Calculated properties

Within r²SCAN+rVV10, a neutral Mg atom on In's site in pristine mixed-dimer-terminated InP(001)-2×4 (slab model with a 2.77 nm² lateral cell) is found to have a Bader charge of the Mg atom (in the top atomic layer) of 1.42 e, a Bader charge of the Mg atom (in the second atomic layer (a fourfold site next to one cation)) of 1.59 e, a Bader charge of the Mg atom (in the second atomic layer (a fourfold site next to two cations)) of 1.51 e, a Bader charge of the Mg atom (in the second atomic layer (a threefold site next to one cation)) of 1.51 e, a Bader charge of the Mg atom (in the fourth atomic layer) of 1.62 e and a Bader charge of the Mg atom (in the sixth atomic layer) of 1.62 e.

F_O–H_i in quartz (SiO2) [P3_221] (defect charge 0, C1 point symmetry) was studied in HSE06 at r²SCAN's lattice, where its bond length H-Si (at the defect) equals 1.440 Å and its bond length F-Si (at the defect) equals 1.578 Å.

Within r²SCAN+rVV10, a neutral Ga atom on Al's site in H-covered AlN(0001) (H on three top atoms in four, 1.00 nm² cell) is found to have a change in the cell's outward dipole (with Ga in the top atomic layer (a covered site), from the slab with Ga in the fifth atomic layer) of 0.08 e Å, a change in the cell's outward dipole (with Ga in the top atomic layer (a threefold site), from the slab with Ga in the fifth atomic layer) of 0.01 e Å and a change in the cell's outward dipole (with Ga in the third atomic layer, from the slab with Ga in the fifth atomic layer) of 0.03 e Å.

Randomly distributed C interstitials in NiSi [Pnma] (concentration of 3.1 per 100 lattice sites, starting from the MLIP-selected site) was studied in DFT-PBEsol (remark: the interstitials may not be on their most stable site; many defects may have changed form on relaxing), where its typical distance from C to the nearest C equals 3.04 Å, its typical distance from C to the nearest Ni equals 1.96 Å, its typical distance from C to the nearest Si equals 1.90 Å, its typical distance from Ni to the nearest Ni equals 2.60 Å, its typical distance from Ni to the nearest Si equals 2.27 Å and its typical distance from Si to the nearest Si equals 2.63 Å.

Within HSE06-D3//r²SCAN+rVV10, pyridine adsorbed on amorphous Al2O3 with 7.2 F per nm² (coverage 0.90 × 10¹⁴ cm⁻², molecular state) (remark: not checked against measurements; one small patch, and a learned potential made the glass; the surface is metastable, as it has a lower form) is found to have an adsorption energy (negative if bound) of -2.08 eV.

One impact of a neutral 25 eV Ne atom on bare Cu(111) (incident along the normal, aimed at a point 0.1 Å from the highest Cu atom, on a line that passes 0.10 Å from Cu at the top and 1.36 Å from Cu 2.1 Å below the top, slab at 0 K, at the moment of the greatest force on the projectile) was studied in PBEsol on r²SCAN geometries (remark: not checked against measurements; the pseudopotentials make the closest collision's repulsion too low; one trajectory, not a mean), where its potential energy (relative to the slab at rest and the projectile far away) equals 18.68 eV.

Al in place of one Si atom in the top plane of the Si-terminated CoSi2(111) surface was studied in RPBE on rescaled rev-vdW-DF2 geometries (remark: the same calculation in rev-vdW-DF2 missed its lab check on pure metals; the thin clean slab is slightly more stable with its upper planes slid), where its substitution energy (Al taken from solid Al, Si returned to solid Si) equals 0.30 eV and its segregation energy (from the like site 6.1 Å deep, negative if this site is favored) equals 0.19 eV.

A Ga atom (neighbours O at 1.84, 1.85, 1.89 and 1.99 Å; nearest metal Ga at 2.69 Å; 2.05 Å from the defect) at an O vacancy holding one H (charge 0; as H on metal; the missing O was bonded to 3 Ga; nearest metals Ga at 1.8 Å, Ga at 2.0 Å, Ga at 2.1 Å, Ga at 3.2 Å and Ga at 3.4 Å) in Ga2O3 in the amorphous state was studied in HSE06 on r²SCAN geometries (remark: not checked against measurements; a learned potential made the glass; this method's Ga and In couplings were 30 to 70% too small in two measured radicals; the isotropic part lacks core polarization; this form is never the stable one in HSE06), where its isotropic ⁶⁹Ga hyperfine coupling equals 483 MHz, its principal ⁶⁹Ga hyperfine value (smallest in size) equals 453 MHz, its principal ⁶⁹Ga hyperfine value (middle in size) equals 460 MHz and its principal ⁶⁹Ga hyperfine value (largest in size) equals 537 MHz.

N interstitial at the 1/2⟨110⟩ edge dislocation in Ni [Fm-3m] (Burgers vector b = 1/2⟨110⟩, ξ = ⟨112⟩, glide on (111), linear defect density of 1 per 8.7 Å) was studied in RPBE, where its distance from N to its nearest atom (at the core) equals 1.85 Å, its Löwdin charge of N (at the core) equals -0.93 e, its distance of its best site from the core's centre equals 4.6 Å and its excess Voronoi volume of its best site in the clean core equals 5.3 %.

The band of the O-H stretch of hydrogen-bonded OH bonded to Si (one mode per cell) at the reacting site after the step O-H* + SiMe3(NMe2) → O-SiMe3* + HNMe2 on OH-functionalized 4H-SiC(0001) with one group per top-layer Si atom (computational cell 1.0 nm² in area) was studied in r²SCAN+rVV10 (remark: an idealized termination; the product may have lower forms; rough for a hydrogen-bonded group), where its anharmonic wavenumber (Morse estimate) equals 3544 cm-1.

H3O⁺-assisted cleavage of the In–O bond by HF in water for the InF2(H2O)-OIn(OH)2(H2O) cluster model of In2O3 (route starting with metal binding of the new group, in 1 M pre-associated etchant with 3 extra explicit solvent waters) was studied in ωB97M-V/C-PCM//B3LYP-D4 (remark: this method missed its lab check; includes the metal's uptake of water; the metal may hold too few waters; forms with a further bridge, which can be much lower, were left out), where its Gibbs energy of the reactant complex relative to the separated reactants (25 °C) equals -167.6 kJ/mol, its Gibbs energy of the first transition state relative to the separated reactants (In-F forms, 25 °C) equals -135.2 kJ/mol, its Gibbs energy of the intermediate relative to the separated reactants (with the bond whole and a new group other than water on the metal, 25 °C) equals -185.9 kJ/mol and its Gibbs energy of the product complex relative to the separated reactants (25 °C) equals -86.8 kJ/mol.

the gas-phase reaction Ge(hfac)2 → Ge(hfac) + hfac (hfac: hexafluoroacetylacetonato) was studied in PBE0-D3(BJ) (remark: not checked against measurements), where its bond dissociation enthalpy at 298 K equals 305.6 kJ/mol and its reaction entropy at 298 K and 1 bar equals 205 J/(mol K).

Within DFT (r2SCAN), an O atom (bonded to 2 In and 1 Ga; 2.66 Å from the defect) at an O vacancy holding one H (charge -1; as H on metal; the missing O was bonded to 1 In and 2 Ga; nearest metals Ga at 1.6 Å, In at 1.6 Å, Ga at 2.2 Å, In at 3.1 Å and Ga at 3.6 Å) in amorphous InGaZnO4 (cooled at 3 K/ps) (remark: such values missed their lab check; a learned potential made the glass; metals trap two of the electrons, and in HSE06 such forms are almost never as stable as charge +1) is found to have a quadrupole coupling C_Q of ¹⁷O of 3.92 MHz and a field-gradient asymmetry η of 0.58.

Within DFT (r2SCAN), In at the Cu/TaN coincidence phase boundary, (111) plane of Cu against the Ta-terminated (0001) plane of WC-type TaN (Γ = 1/0.66 atoms/nm², 4:3 interface supercell, twisted by 30°, TaN lattice strained -0.6% and -0.6%) (remark: this method missed its lab check; an idealized interface, with no sites tried inside the TaN; the host has moments that may be an artifact; the conductor would break within itself first) is found to have a Rice-Wang change in the work of separation per solute atom (negative if embrittling) (solute on the TaN fracture surface) of -1.07 eV and a change in the work of separation per area (solute on the TaN fracture surface) of -0.26 J/m².

Within transition-state theory on rev-vdW-DF2//r²SCAN+rVV10, bis(2,4-dimethylpentadienyl)ruthenium adsorbed on bare C54-phase TiSi2(001) (1.57 nm² of surface per supercell) (remark: not checked against measurements; crowded by its periodic images; includes a rearrangement of the surface; the adsorbed molecule has a nearly broken bond; the slab has a lower form) is found to have a Arrhenius activation energy of molecular desorption (250 °C) of 3.52 eV, a log10 of the rate constant of molecular desorption in s⁻¹ (150 °C) of -23.5, a log10 of the rate constant of molecular desorption in s⁻¹ (250 °C) of -15.4, a log10 of the rate constant of molecular desorption in s⁻¹ (350 °C) of -10.0 and a log10 of the rate constant of molecular desorption in s⁻¹ (450 °C) of -6.1.

Within r²SCAN+rVV10 on rescaled rev-vdW-DF2 geometries, one In atom filling a monovacancy 1.8 Å beneath the Rh(100) surface (remark: the same calculation in rev-vdW-DF2 missed its lab check on pure metals) is found to have a substitution energy (In taken from gaseous InH3 minus 3/2 H2, Rh returned to solid Rh) of -2.45 eV and a segregation energy (from the like site 3.7 Å deep, negative if this site is favored) of -0.07 eV.

Be substituting for Ga at the As core of a 90° Shockley partial in GaAs [F-43m] (Burgers vector 1/6⟨112⟩, line along ⟨110⟩, glide plane (111), core structure: glide set, with the double-period reconstruction, one defect per 16.0 Å of line) was studied in DFT (r2SCAN), where its distance from Be to its nearest atom (in the bulk, charge -1) equals 2.29 Å and its Löwdin charge of Be (in the bulk, charge -1) equals 1.36 e.

the Sc(SiH3)Cl⁺ (rearranged) + Cl + 2e⁻ channel in the electron ionization of gas-phase Sc(SiH3)Cl2 was studied in B2GP-PLYP-D3(BJ)//ωB97X-D3(BJ) (remark: not checked against measurements), where its thermochemical threshold energy at 0 K equals 11.86 eV.

Within DFT (r2SCAN), an O atom (bonded to 2 In and 2 Zn; 3.28 Å from the defect) at an O vacancy (charge 0; the missing O was bonded to 1 In and 3 Zn; nearest metals Zn at 1.7 Å, Zn at 1.9 Å, In at 2.2 Å, Zn at 2.4 Å and Zn at 3.1 Å) in amorphous In-Zn oxide (In:Zn = 1:3) (remark: such values missed their lab check; a learned potential made the glass; it may ionize in a larger cell) is found to have a quadrupole coupling C_Q of ¹⁷O of 2.29 MHz and a field-gradient asymmetry η of 0.65.

Within harmonic transition-state theory on RPBE//rev-vdW-DF2, the WOF4 + Al → WOF3 + AlF reaction with all species adsorbed on W(110) (remark: the path may rise further; only an estimate, as no saddle converged) is found to have a log10 of the forward rate constant in s⁻¹ (200 °C, per site at unit coverages) of 10.5, a log10 of the forward rate constant in s⁻¹ (300 °C, per site at unit coverages) of 10.9, a log10 of the forward rate constant in s⁻¹ (400 °C, per site at unit coverages) of 11.2 and a log10 of the backward rate constant in s⁻¹ (300 °C, per site at unit coverages) of -6.0.

CH2C(C)C(C)CH2/Ru(0001) was studied in RPBE//rev-vdW-DF2 (remark: the same calculation in rev-vdW-DF2 missed its lab check), where its formation energy (against CH4(g) and H2(g)) equals 7.51 eV.

Within B2GP-PLYP-D3(BJ)//ωB97X-D3(BJ), the reaction ZnCl(OH)(g) + e⁻ → Zn(OH)⁻(g) + Cl(g) (remark: not checked against measurements) is found to have a thermochemical threshold energy at 0 K of 2.90 eV.

SF4 adsorbed on OH-terminated amorphous HfO2 (6.7 OH nm⁻²) (coverage 0.84 × 10¹⁴ cm⁻², molecular state) was studied in r²SCAN+rVV10 (remark: not checked against measurements; one small patch, and a learned potential made the glass), where its adsorption energy (negative if bound) equals -1.06 eV.

Within DFT (r2SCAN), the APB on (110) in ZnS [F-43m] (at +2% equibiaxial in-plane strain, after lateral sliding from ideal registry) is found to have an expansion normal to the fault of 0.146 Å.